DFT results

formula & space group & case & method & density of states within about 0.4 eV of the Fermi level [states/eV per atom] \\
\hline
CoGe$_{3}$NiPdPt$_{3}$Si$_{3}$ & P1 & 2 + 2 superlattice & PBEsol & 0.199 \\
Th2CuAgAsPO2 & Pmm2 & 1 + 1 superlattice & LDA & 0.050 \\
HfMn$_{2}$P$_{2}$ & I4/mmm & - & OFR2 & 0.710 \\
LaN$_{2}$V & P4/mmm & - & HISS & 0.129 \\